Calculated properties

We ran PBEsol ΔSCF on r2SCAN+rVV10 geometries on a surface Ni atom (bonded to 4 Si, and to C of the adsorbate; level with the adsorbate-free surface's top heavy atom) beside reacted EtCOOH (split into C3H5O (on Ni and Si) and OH (on Si)) on bare NiSi(010), in the setting Pnma, whose b is the shortest axis (coverage 0.89 per nm²) (remark: its lab check passed, but had no case like this; the thin slab distorts; the surface is metastable, as it has a lower form; its calibration, in a metal, may not carry over; other products may be lower) and found that its binding energy of the Ni 2p3/2 photoemission line (zero at the Fermi level, calibrated using one measured line) is 852.95 eV.
We ran ωB97M(2)//PBE0-D3(BJ) on gaseous CuCl (10 Pa in N2 diluent (100 Pa)) (remark: not checked against measurements) and found that its log10 of the equilibrium monomer fraction at 100 °C, per formula unit is -20.4, its log10 of the equilibrium monomer fraction at 200 °C, per formula unit is -14.2, its log10 of the equilibrium monomer fraction at 300 °C, per formula unit is -10.3 and its log10 of the equilibrium monomer fraction at 400 °C, per formula unit is -7.6.
We ran HSE06 on H interstitial in amorphous Ga-Zn-O (Ga:Zn = 1:1) (mean over 4 sites with 3 Zn around the hydroxyl's O, Fermi level at the conduction band minimum, against ½H2) (remark: a learned potential made the glass; not checked against measurements) and found that its charged-state formation energy (q = +1) is -0.32 eV.
We ran rev-vdW-DF2//r2SCAN+rVV10 on the reaction H2O(g) → OH* + H* (dissociative adsorption; OH goes to the Si atom and H to the C atom) at an atom of a step's edge and a top atom bonded to it (bare Si and bare C) on stepped (000-1) surface of 4H-SiC (bilayer step height), all other surface sites capped by H (2.62 nm² supercell) (remark: not checked against measurements) and found that its ΔE_ads before reaction (negative if bound) is -0.83 eV and its energy change on going from the separated reactants to the product is -3.62 eV.
When the band of the umbrella of CH3 bonded to O (3 modes per cell) at the reacting site after the step O-H* + Hf(OMe)4 → O-Hf(OMe)3* + MeOH on hydroxylated α-Al2O3(0001) surface with 15.3 bridging OH groups per nm² (1.4 nm² surface cell) is calculated with rev-vdW-DF2 (remark: such values missed their lab check in r2SCAN+rVV10; the product may have lower forms), the intensity-weighted average harmonic wavenumber is 1416 1/cm.
When the band of the symmetric Si-Cl stretch of Cl bonded to Si (one mode per cell) at the reacting site after the step SiH2Cl2(g) → SiHCl2* + H* (at two bonded surface atoms (bare Ge and bare Ge)) on Si(110) covered with hydrogen except at the reacting site (1.3 nm² surface cell) is calculated with PBEsol (remark: not checked against measurements; the product may have lower forms), the IR band intensity per simulation cell (electric field along the surface normal) is 36 km/mol.
When HF attack on SiH3-Cl with Si–Cl cleavage in water (3 additional explicit water molecules, 1 M etchant, associative mechanism) is calculated with DLPNO-CCSD(T)/CBS//B3LYP-D4 plus ωB97M-V/SMD solvation (remark: this method missed its lab check; rough, as its top isn't a saddle), the effective activation Gibbs energy at 25 °C (maximum rise above the lowest preceding minimum, reactants included) is 42.7 kJ mol⁻¹ and the decadic logarithm of the Eyring–Polanyi rate per bond in s⁻¹ at 25 °C with etchant at 1 mol dm⁻³ is 5.3.
When the reaction Ir(acac)2* + H* → Ir(acac)* + Hacac* on Al/Ir-terminated IrAl(110) (Hacac: acetylacetone (enol), acac: acetylacetonate) is calculated with RPBE//rev-vdW-DF2 (remark: this method puts whole depositions too far uphill), the reaction energy relative to isolated adsorbed species, without coadsorbate interactions is 0.08 eV.
When the Σ43 (335)[1-10] symmetric tilt grain boundary in rock-salt ZrN is calculated with r2SCAN (remark: not checked against measurements), the work of decohesion to relaxed, pristine free surfaces is 2.98 J/m² and the W_sep (perfect crystal, cleaved on the boundary planes) is 5.27 J/m².
We ran PBE0-D3(BJ) on r2SCAN+rVV10 geometries on the reaction Zn-O + H2O → Zn-OH + H-O of one molecule with one Zn-O bond in non-crystalline InGaZnO4 (at one 1.99 Å bond picked for a low product, with the attacked Zn bonded to 4 O, and the leaving O to 1 Ga, 1 Zn and 1 In at angles of 100° and 116° to the bond) (remark: a learned potential made the glass) and found that its calculated gamma-point energy gap of the simulation cell before exposure to the molecule is 3.42 eV.
When an ordered monolayer of the sulfonic acid C4H10O3S (R-SO3H → RSO3* + ½ H2, R = butyl) on adsorbate-free Co(0001) surface (packing density 3.17 molecules/nm², 1 per supercell) is calculated with rev-vdW-DF2 (remark: this kind of calculation missed its lab check), the monolayer thickness (top atom of the uncoated surface to top atom of the molecules, excluding H) is 5.0 angstrom.
We ran PBEsol ΔSCF on HSE06 geometries on a Ge atom (bonded to 3 Si at 2.48 to 2.64 Å and 1 Ge at 2.64 Å; 1.7 Å from the defect's centre; 6.0 Å into the Si0.75Ge0.25 from the interface) at a Si vacancy (charge -2; 4.5 Å into the Si0.75Ge0.25 from the interface) in a stack of SiO2 on Si0.75Ge0.25(110) strained to Si (remark: atoms' shifts narrowly missed their lab check; one small model of the interface) and found that its Ge 2p core-level shift relative to the same atom in the defect-free structure is -0.48 eV, its Ge 2p binding-energy shift excluding final-state screening, vs. the same atom with no defect is -0.39 eV and its Ge 2p ΔBE, final-state part (with defect minus without, same atom) is -0.09 eV.
We ran CCSD(T)//ωB97X-D3(BJ) on the Mo(NH2)⁻ + F dissociation channel of electron attachment to an isolated MoF(NH2) molecule (remark: not checked against measurements) and found that its 0 K thermochemical threshold energy is 4.94 eV.
We ran HSE06 on a Ca-on-Al substitution (Ca_Al) in wurtzite aluminium nitride in P6_3mc (remark: a lower state may be missing; a further charge may be stable; not checked against measurements) and found that its most positive thermodynamically stable charge state is 1 e and its lowest stable defect charge state is -1 e.
We ran RPBE on rescaled r2SCAN geometries on a free-standing 1.02 nm thick (100) film of scandium trialuminide in Pm-3m (thickness 5 atomic layers, two Al-terminated surfaces, plus an ordered top-side N adlayer, areal density 6 at./nm²) (remark: this method missed its lab check on elements' work functions) and found that its electron work function W, mean of the top and bottom sides is 4.18 eV.
We ran r2SCAN+rVV10 on MoCl5 on non-crystalline Si3N4 with surface densities of 4.3 NH2 and 4.3 NH per nm² (molecularly adsorbed at 0.86 per nm²) (remark: one small patch, and a learned potential made the glass; the surface is metastable, as it has a lower form) and found that its min. d(Mo–N), adsorbate Mo to surface N is 2.21 angstrom, its shortest H···Cl hydrogen-bond distance (surface N-H donor) is 2.50 angstrom and its largest change in molybdenum-chlorine bond length on adsorption is 0.128 angstrom.
We ran r2SCAN with semicore states on an O atom (bonded to 3 In and 1 Ga at 1.89 to 2.33 Å) in amorphous In-Ga-Zn oxide (In:Ga:Zn = 10:1:1) (defect-free, quenched sample 3) (remark: such values missed their lab check; a learned potential made the glass) and found that its ¹⁷O QCC (C_Q) is 3.83 MHz.
We ran HSE06-D3(BJ) on r2SCAN+rVV10 geometries on a stack of MoSe2, WSe2 and WSe2 (bottom to top) in AbA CaC BcB stacking (site order bottom to top, uppercase = anion, coherently strained layers) (remark: not checked against measurements) and found that its electrostatic potential jump from the vacuum below to the vacuum above is 119.0 mV and its vertical 2D polarization (up is positive) is 1.054 pC/m.
We ran PBEsol on randomly placed Si vacancies in moly disilicide in I4/mmm (18% of Si sites, equivalent to 12.2 per 100 total lattice sites) (remark: the lattice partly rebuilt itself on relaxing; a cell changed shape, which a film might not allow; not fully relaxed) and found that its root-mean-square displacement of atoms from their ideal lattice positions is 0.27 angstrom and its largest principal strain against the perfect crystal at equal volume (in any cell, uncertain by up to 2 points) is 6.3 %.
We ran rev-vdW-DF2 on atomic H adsorbed on Al/Ni-terminated NiAl(110) precovered with 1.8 Ni(Cp) per nm² (supercell area of 1.64 nm²) (remark: this method missed its lab check on clean surfaces; the clean surface's cell may differ in width) and found that its shift in adsorption energy vs. the clean surface (positive if weaker) is -0.09 eV.
We ran r2SCAN ΔSCF on r2SCAN+rVV10 geometries on a C atom (in C8H8O2Ru; bonded to 2 H and 2 C; one of 2 alike) of reacted tricarbonyl(1,3-cyclohexadiene)ruthenium (split into C8H8O2Ru (on W) and CO (on W)) on bare W(110) slab (coverage 0.88 × 10¹⁴ cm⁻²) (remark: not checked against measurements; other products may be lower) and found that its initial-state part of the C 1s shift (relative to C bonded to 2 H and 2 C in gaseous Ru(chd)(CO)3, after adding the adsorbate-free surface's work function) is 0.42 eV.
We ran RPBE on r2SCAN+rVV10 geometries on one Nb atom on a free-standing h-BN monolayer with a four-atom vacancy (one N atom plus its three nearest neighbors removed) (remark: the same calculation in r2SCAN+rVV10 missed its lab check) and found that its binding energy at the most stable site, relative to the free atom (positive = bound) is 10.81 eV and its relative energy of the deepest site (zero: adatom on pristine sheet) is -10.34 eV.
We ran ωB97M-V//ωB97X-D3(BJ) on the reaction RuCl(CO)(g) → Ru(CO)(g) + Cl(g) (remark: not checked against measurements; a ground state's spin is unsure) and found that its D_0 is 3.57 eV.
We ran HSE06 on isolated iodine adatom on an unsupported 2H-MoS2 monolayer (remark: such values missed their lab check) and found that its ε(+/0) − E_v is 0.31 eV, its E_c − ε(+/0) is 1.91 eV, its defect level ε(+1/0) with respect to the vacuum level is -6.06 eV, its ε(0/−) − E_v is 1.78 eV, its E_c − ε(0/−) is 0.44 eV and its defect level ε(0/-1) with respect to the vacuum level is -4.60 eV.
When decomposition of adsorbed Co(CH2CHCH2)(CO)3 to adsorbed Co(CO)3 and adsorbed CH2CHCH2 on Al/Co-terminated CoAl(110) is calculated with r2SCAN+rVV10//rev-vdW-DF2 (remark: the same calculation in rev-vdW-DF2 missed its lab check; the program warned about an electronic state; the slab's lower magnetic state isn't used), the forward activation barrier from the adsorbed reactant is 0.60 eV and the E_TS relative to the gas-phase reactant is -0.21 eV.
When an In atom (bonded to 5 O; 3.96 Å from the defect) at an O vacancy (charge +2; the missing O was bonded to 1 In and 3 Zn; nearest metals In at 2.3 Å, Zn at 2.4 Å, Zn at 2.5 Å, Zn at 2.7 Å and Zn at 3.3 Å) in amorphous ternary oxide containing indium and zinc in a mole ratio of 1 to 2 is calculated with r2SCAN (remark: such values missed their lab check, which had only other elements; a learned potential made the glass), the ¹¹⁵In quadrupolar coupling constant C_Q is 207 MHz and the electric-field-gradient (EFG) asymmetry η is 0.79.
When oxygen vacancy near the a-Al2O3/a-InGaZnO4 interface (1.2 Å into the amorphous Al2O3 from interface 1, total charge +1, reaction: H in the O vacancy → the vacancy + H on a nearby anion) is calculated with HISS + transition-state theory with a kT/h prefactor (remark: one path at one site in one model; the reactants have a lower arrangement; not checked against measurements), the decadic logarithm of the forward rate constant in 1/s, corrected for zero-point energy, at 125 °C is -13.0 and the decadic logarithm of the forward rate constant in 1/s, corrected for zero-point energy, at 400 °C is -2.2.
When LuNiSi2 in Cmcm (r2SCAN cell and atomic positions, with b > c > a) is calculated with LAK, the areal ballistic conductance for transport normal to the (111) plane is 0.561 ×10¹⁵ S/m².
We ran HSE06+rVV10 on r2SCAN+rVV10 geometries on an Mn adatom on free-standing bicrystalline graphene with a pentagon-heptagon tilt boundary, θ = 21.8° (remark: the same calculation in r2SCAN+rVV10 missed its lab check) and found that its binding energy at the most stable site, relative to the free atom (positive = bound) is 0.73 eV, its ΔE_TS for atom permeation, referenced to the gas-phase atom is 5.21 eV, its relative energy of the deepest site (zero: adatom on pristine sheet) is -0.70 eV and its transition-state energy for passing through the sheet, relative to an adatom on the pristine sheet is 5.24 eV.
When a Hf atom (in C7H12HfNO; bonded to O, N and 5 C, and to 2 O of the surface) of the adsorbed product of the step O-Hf(C5H5)(NMe2)2* + H2O → O-Hf(C5H5)(NMe2)(OH)* + HNMe2 (earlier: HfCp(NMe2)3 binds at O-H and loses NMe2 as HNMe2) on hydroxylated monoclinic HfO2(-111) surface (2.3 terminal OH/nm², 2.3 bridging OH/nm²) (coverage 0.76 × 10¹⁴ cm⁻²) is calculated with r2SCAN ΔSCF on r2SCAN+rVV10 geometries (remark: not checked against measurements; the product may have lower forms; less sure for a transition metal in a compound), the Hf 4f7/2 core-electron binding energy shift (ΔCEBE) from Hf attached to 3 N and 5 C in gaseous (C5H5)Hf[N(CH3)2]3 is 0.77 eV, the initial-state part of the Hf 4f7/2 shift (relative to Hf bonded to 3 N and 5 C in gaseous HfCp(NMe2)3) is 1.56 eV and the final-state (screening) part of the Hf 4f7/2 shift (relative to Hf bonded to 3 N and 5 C in gaseous HfCp(NMe2)3) is -0.79 eV.
We ran HSE06-D3(BJ)//r2SCAN+rVV10 on the reaction Hf* + CO(g) → Hf(CO)* at a top Hf atom (originally bonded to 6 F) on HfF4(100) (1.52 nm² cell) (remark: not checked against measurements) and found that its ligand uptake energy (negative = exothermic) is -0.46 eV.
When Zr–O bond cleavage in Zr(OH)3-OZr(OH)3 (ZrO2 cluster model) by HO2⁻ in aqueous solution with the anion's O–O bond left intact (1 M etchant, 3 more waters treated explicitly, bond from the metal to the incoming group forms first) is calculated with PBE0-D3(BJ)/SMD//B3LYP-D4 (remark: this method missed its lab check; the change with temperature is unreliable; the metal has fewer neighbors than in many solids, so may react far more easily than its film; the metal may hold too few waters; ωB97M-V's barriers on metals are below measured ones; forms with a further bridge, which can be much lower, were left out), the decadic logarithm of the Eyring–Polanyi rate per bond in s⁻¹ at 80 °C with etchant at 1 mol dm⁻³ is 6.3.